Calculated properties

At the PBEsol level, the (0 0 1) surface of MoCo2 [No. 63] (6.1 Å slab) shows a mean distance to the nearest neighbour of 2.449 Å, a distance between the film's outermost nuclei of 4.047 Å and a shortest distance between two atoms of 2.441 Å.

At the PET-MAD-S 1.6 (machine-learned potential) level, Cs2TlSb [P21/m] shows a bulk modulus of 11 GPa.

At the LDA level, the neutral argon interstitial in SrGe2 (strontium digermanide) [No. 62] (Ge-rich case, periodic cell with 24 atoms) (remark: doubtful: it includes the strain energy of another functional's geometry) shows a defect formation energy of 2.86 eV.

According to PBEsol, the (001) surface of In2S2Se [C2/c] (11.9 Å film) has an ionization potential of 6.42 eV.

According to PBEsol, the (1 0 0) surface of BaDy2NiO5 [No. 71] (5.6 Å slab) (remark: doubtful: the cells may be in different spin or electronic states, so their differences needn't come from the stated change) has a work function of 2.82 eV.

According to PBEsol, the (1 1 0) surface of Y8Zn2In [No. 12] (14.4 Å slab) has a surface energy of 1.15 J/m².

According to LDA, PbSn5SeS5 [No. 1] (remark: doubtful: it includes the strain energy of another functional's geometry) has an energy of mixing from PbSn5Se6 and PbSn5S6 in the C2/m structure of 3.103 meV/atom.

At the PBEsol level, the (10-10) surface of Sn2GeSi [No. 164] (film thickness: 7.3 Å, termination: H) shows a density of states within about 0.2 eV of the Fermi level of 0.056 states/eV per atom and a surface energy relative to the bulk and H2 molecules of 0.164 J/m².

At the r2SCAN+SOC level, the (11-20) surface of Ga3Al2P4Sb [No. 160] (7.9 Å slab) (remark: doubtful: it includes the strain energy of another functional's geometry) shows a surface energy of 0.75 J/m².

According to r2SCAN, a neutral zirconium vacancy (site 1 of 3) in Zr6NbC7 [No. 166] (supercell size: 42 atoms, reference: pure elements) (remark: doubtful: the cell's symmetry or starting geometry may have kept it from a lower structure) has a defect formation energy of 9.49 eV.

According to TM, a film with its surfaces parallel to the (100) planes of PdAg4Sn (slab thickness of about 9 Å, indexed in the ordered cell, Ag atoms nearest the surface replaced with Cu) has a work function of 4.73 eV.

At the HSE06 level, the (10-10) surface of SrPd2In [No. 194] (11.9 Å slab) shows a work function of 3.36 eV.

According to r2SCAN+rVV10, the neutral fluorine interstitial in RbMgIrCl6 [No. 149] (27-atom supercell) has a net spin moment of the cell of 1 μB and a largest spin moment on one atom of 0.285 μB.

According to rVV10, phosphorus substituting for selenium (site 3 of 3) in TiSe3 (titanium triselenide) [No. 11] (sublattice concentration 1/24) has a substitution energy of 1.43 eV.

At the r2SCAN+rVV10 level, the (0 1 0) surface of HfNiP [No. 62] (7.3 Å slab) shows a work function of 4.24 eV.

At the PBEsol+U level, Fe substituting for Pt in a sheet of PtS2 (25% Fe) shows a net spin moment of the cell of 2 μB and a largest spin moment on one atom of 2.615 μB.

At the r2SCAN level, neutral antisite copper on the platinum sublattice (site 2 of 4) in Pt9Cu2In [No. 123] (supercell size: 24 atoms, reference: pure elements) shows a defect formation energy of 0.03 eV.

At the r2SCAN level, Mn substituting for Al (site 1 of 2) in D022 TiAl3 [I4/mmm] (1 in 27) shows a density of states within about 0.4 eV of the Fermi level of 0.486 states/eV per atom, a spin polarisation near the Fermi level of 4.10 %, a net spin moment of the cell of 3.255 μB and a largest spin moment on one atom of 3.753 μB.

At the PBEsol level, the (0 1 0) surface of PtAgO2 [No. 12] (7.7 Å slab) shows a calculated band gap of 0.00 eV.

According to TASK, MgTaRu2 [Fm-3m] has a density of states within about 0.4 eV of the Fermi level of 0.649 states/eV per atom.

At the r2SCAN+D3(BJ)-ATM level, the (001) surface of Ti2Rh [I4/mmm] (14.5 Å film) shows a work function of 4.19 eV.

At the r2SCAN-L level, TiSbSe4 [C2/m] shows a calculated band gap of 0.00 eV.

According to PBEsol, the (1 1 0) surface of Tl2GeF6 (thallium hexafluorogermanate) [No. 225] (6.0 Å slab) has a surface energy of 0.11 J/m².

At the HLE16 level, Zn2PbMnO6 [No. 146] shows a net moment of 0.30 μB per atom.

At the r2SCAN level, the (0 1 0) surface of HfPtSi2 [No. 31] (5.7 Å slab) shows a mean distance to the nearest neighbour of 2.459 Å, a distance between the film's outermost nuclei of 5.269 Å and a shortest distance between two atoms of 2.373 Å.

According to HSE06, the (1 0 0) surface of Ba2CaS3 [No. 71] (4.3 Å slab) has an electron affinity of 1.56 eV.

At the r2SCAN level, Na substituting for Zr in ZrTiSn [P4/nmm] (1 in 8) shows a density of states within about 0.4 eV of the Fermi level of 0.912 states/eV per atom.

At the r2SCAN+D4 level, the (110) surface of LiPF6 [Fm-3m] (12.9 Å film) shows a calculated band gap of 8.20 eV.

According to r2SCAN, a neutral palladium vacancy in Pd2InO4 [No. 88] (28-atom supercell) has a mean outward shift of the defect site's first shell of neighbours of 0.116 Å and a largest shift of a host atom of 0.184 Å.

At the PET-OMat-S (machine-learned potential) level, platinum substituting for niobium (7-fold site) in Nb5Se4 [No. 87] (sublattice concentration 1/15) shows a substitution energy of 1.22 eV.

At the PET-OMAD-S (machine-learned potential) level, Al substituting for Ga (site 1 of 3) in InGa3As4 [Pm] (1 in 12) shows a substitution energy of -0.24 eV.

At the PBEsol level, a neutral Mg vacancy (8-fold site) in Mg3ZrCu4 [R-3m] (32-atom cell, from the pure elements) shows a defect formation energy of 2.03 eV.